Task: estimate the HSE06 result for Ag_i in wurtzite cadmium(II) sulfide in #186 (remark: a lower state may be missing; this method missed its lab check).
Answer: maximum stable charge state, q_max 1 e and lowest charge state that is stable 0.00 e

Q: What does DD-RSH-CAM give for Pt_Ge in Ge4SSe3 in #2 (ordered alloy, host site 2i (neighbors: 1 × S, 2 × Se, ⟨d⟩ = 2.53 Å)) (remark: a charge may not be stable)?
A: The maximum stable charge state, q_max is 1 e.

Q: What does DD-RSH-CAM give for H on P's site in Ga3AlP4 in P-43m (an ordered alloy)?
A: The maximum stable charge state, q_max is 2 e and the lowest charge state that is stable is -2 e.

Q: What does r2SCAN+rVV10 with HSE06 band edges give for interstitial Cr in Mg3CdTe4 in P-43m (an ordered alloy) (remark: a lower state may be missing; a further charge may be stable)?
A: The maximum stable charge state, q_max is 2 e and the lowest charge state that is stable is 0.00 e.

Q: What does DD-RSH-CAM give for Ni_i in AlGaSb2 in #115 (ordered phase of the alloy) (remark: a lower state may be missing; this method missed its lab check)?
A: The maximum stable charge state, q_max is 1 e and the lowest charge state that is stable is 0.00 e.

Task: estimate the HSE06 result for Si_i in MgSe2Zn in #115 (ordered phase of the alloy) (remark: a lower state may be missing; the guest may have taken a host atom's site; a further charge may be stable; this method missed its lab check).
Answer: maximum stable charge state, q_max 4 e

Q: What does DD-RSH-CAM give for interstitial Ar in cubic SrTiO3 in Pm-3m (remark: the carriers may be the host's own; a lower state may be missing; this method missed its lab check)?
A: The maximum stable charge state, q_max is 2 e.

Q: What does DD-RSH-CAM give for P_O in tetragonal lead titanium oxide in #99 (2c site, 2-fold coordinated by titanium, average site–Ti distance 1.97 Å) (remark: this method missed its lab check)?
A: The maximum stable charge state, q_max is 7 e and the lowest charge state that is stable is -1 e.

Q: What does HSE06 give for Sn_As in luzonite AlAs4Ga3 in #215 (ordered phase of the alloy) (remark: a charge may not be stable; not checked against measurements)?
A: The maximum stable charge state, q_max is 1 e.

Task: estimate the HSE06 result for interstitial Au in Pb2ZrTiO6 in R3m (remark: a lower state may be missing; a further charge may be stable; this method missed its lab check).
Answer: maximum stable charge state, q_max 5 e and lowest charge state that is stable -1 e

Task: estimate the HSE06 result for Pd on Al's site in InAlP2 in P-4m2.
Answer: maximum stable charge state, q_max 1 e and lowest charge state that is stable -2 e

Q: What does r2SCAN+rVV10 with HSE06 band edges give for Ru on Pb's site in galena (PbS) in Fm-3m (remark: a charge may not be stable; this method missed its lab check)?
A: The maximum stable charge state, q_max is 3 e.

Task: estimate the HSE06 result for P_Mg in MgSe4Zn3 in #215 (ordered phase of the alloy) (remark: a further charge may be stable).
Answer: maximum stable charge state, q_max 3 e and lowest charge state that is stable -1 e

Task: estimate the r2SCAN with HSE06 band edges result for Be_Mg in magnesium aluminum oxide spinel in #227.
Answer: maximum stable charge state, q_max 1 e and lowest charge state that is stable 0.00 e

Q: What does HSE06 give for C on Al's site in GaAl3P4 in P-43m (an ordered alloy) (remark: this method missed its lab check)?
A: The maximum stable charge state, q_max is 1 e and the lowest charge state that is stable is -1 e.

Task: estimate the HSE06 result for interstitial Co in HfSiO4 in I41/amd (remark: a lower state may be missing; this method missed its lab check).
Answer: maximum stable charge state, q_max 3 e and lowest charge state that is stable -3 e

Task: estimate the HSE06 result for Re_Al in YAG (yttrium aluminum garnet) (site 16a, first coordination shell 6 × O, average site–O distance 1.92 Å) (remark: the carriers may be the host's own; a charge may not be stable).
Answer: maximum stable charge state, q_max 4 e

Task: estimate the HSE06 result for W on Ti's site in rhombohedral BaTiO3 in R3m (remark: a further charge may be stable).
Answer: maximum stable charge state, q_max 2 e and lowest charge state that is stable 0.00 e

Q: What does HSE06 give for Bi_Te in trigonal tellurium in #152 (remark: this method missed its lab check)?
A: The maximum stable charge state, q_max is 0.00 e and the lowest charge state that is stable is -1 e.

Q: What does r2SCAN with HSE06 band edges give for interstitial Fe in rutile GeO2 in P42/mnm (remark: a lower state may be missing; a further charge may be stable; a charge may not be stable)?
A: The maximum stable charge state, q_max is 4 e.

Task: estimate the r2SCAN+rVV10 with HSE06 band edges result for P_Sb in stibnite antimony(III) sulfide in #62 (4c site, 6-fold coordinated by sulfur, average site–S distance 2.84 Å) (remark: a lower state may be missing).
Answer: maximum stable charge state, q_max 2 e and lowest charge state that is stable -2 e

Q: What does DD-RSH-CAM give for Gd_Y in trigonal yttrium oxyfluoride (remark: the carriers may be the host's own; a further charge may be stable)?
A: The maximum stable charge state, q_max is 0.00 e.

Task: estimate the DD-RSH-CAM result for Li_i in aluminum antimonide (AlSb) (remark: a lower state may be missing; this method missed its lab check).
Answer: maximum stable charge state, q_max 1 e and lowest charge state that is stable 0.00 e

Q: What does r2SCAN with HSE06 band edges give for B_Se in MgSe8Zn7 in #216 (ordered alloy, 16e Wyckoff site, 4-fold Zn coordination, average bond length 2.47 Å) (remark: a further charge may be stable)?
A: The maximum stable charge state, q_max is 3 e and the lowest charge state that is stable is -2 e.